DFT results

[rev-vdW-DF2] NMe3 adsorbed on bare Ir(111), molecular adsorption, coverage 0.98 nm⁻² (remark: the same calculation in r2SCAN+rVV10 missed its lab check): adsorption energy (negative if bound) = -1.37 eV
[ωB97M-V//ωB97X-D3(BJ)] the gas-phase dissociative ionization e⁻ + GaCl(AsH3) → GaCl + AsH3⁺ + 2 e⁻ (remark: not checked against measurements): thermochemical threshold energy at 0 K = 9.81 eV
[r2SCAN+rVV10] pristine β-Ga₂O₃(010), reaction GaCl3(py)2* + 3 H* (on O) → Ga vacancy holding 3 H + GaCl3(py)2(g) (py = pyridine) at a top Ga atom (originally bonded to 3 O), 1.37 nm² slab cell (remark: not checked against measurements; a state may be metastable; crowded by its periodic images; the surface is metastable, as it has a lower form): desorption energy of the etch product = 3.12 eV
[RPBE] Co replacing Mo at the (112)[11̄0] STGB in C11b MoSi₂, area per solute atom of 0.82 nm² (remark: not checked against measurements): Rice-Wang change in the work of separation per solute atom (negative if embrittling) (solute left where the cleavage finds it) = -1.31 eV
[HSE06-D3//r2SCAN+rVV10] EtOH adsorbed on bare monoclinic ZrO2(-111), molecular adsorption, coverage 0.75 nm⁻²: adsorption energy (negative if bound) = -1.50 eV
[DFT-r2SCAN] 4H-SiC, Fe at an interstitial site (Feᵢ), total magnetization (μB): 2 for q = 0, 1 for q = -1 (remark: such barriers missed their lab check, and real ones can be far lower): Marcus capture barrier (electron capture at charge 0) = 0.03 eV, Marcus capture barrier (hole capture at charge -1) = 1.73 eV
[DFT-r2SCAN] zinc-blende ZnSe (space group F4̄3m, #216), Ru substitutional on Zn (RuZn): Bader charge of the Ru atom (defect charge +2) = 0.59 e, Bader charge of the Ru atom (defect charge +1) = 0.56 e, Bader charge of the Ru atom (defect charge -1) = 0.35 e
[DFT-r2SCAN] amorphous 10:1:1 indium-gallium-zinc oxide, In atom (bonded to 5 O; 2.98 Å from the defect) at interstitial H (charge -1; as a hydroxyl; nearest metals In at 2.6 Å, In at 2.6 Å, In at 2.8 Å, In at 2.9 Å and In at 3.0 Å) (remark: such values missed their lab check, which had only other elements; a learned potential made the glass; it may ionize in a larger cell; metals trap two of the electrons, and in HSE06 such forms are almost never as stable as charge +1; includes a lasting rearrangement of the glass): quadrupole coupling C_Q of ¹¹⁵In = 230 MHz, field-gradient asymmetry η = 0.44
[r2SCAN+rVV10] polar orthorhombic (Pca21) Hf0.5Zr0.5O2 with La on 6.25% of the cation sites and compensating vacancies on 1.56% of the O sites, (001) film at -3% biaxial strain, one quasi-random Hf15Zr15La2O63 cell, uniform polarization reversal with oxygen crossing the cation planes, through Pbcm (remark: not checked against measurements): switching barrier = 105.5 meV per formula unit, energy of the reversed state relative to the start, with the dopants left in place = 6.0 meV per formula unit, spontaneous polarization (half the charge switched along c) = 62.5 μC/cm²
[rev-vdW-DF2//r2SCAN+rVV10] clean Mo(110) surface after uptake of 14.3 F atoms/nm², 0.84 nm² slab cell (remark: r2SCAN+rVV10 missed its lab check on level shifts): work function = 6.04 eV, change in work function from the unmodified surface = 1.26 eV
[HSE06 on r2SCAN geometries] single interstitial Mo atom in a-Zn₂SiO₄, total charge +1, EF halfway between the band edges, sample mean over cells with the metal at each cell's lowest-energy site (remark: not checked against measurements; a learned potential made the glass; an electronic state is unsure): solution energy (against a free Mo atom) = -4.40 eV
[LAK on r2SCAN geometries] amorphous 2:1:2 indium-gallium-zinc oxide, O atom (bonded to 2 In and 2 Ga at 1.92 to 2.44 Å), quenched sample no. 1, free of defects (remark: such values missed their lab check; a learned potential made the glass): quadrupole coupling C_Q of ¹⁷O = 2.55 MHz